DFT results

niobium oxydichloride in P2₁/c by r2SCAN+rVV10 => calculated energy gap 1.0 eV